Simulation summary

When Cr2MgGe4O12 (space group C2) is calculated with HSE06, the sizes of the largest moments within atomic spheres (Cr) is 2.44 μB.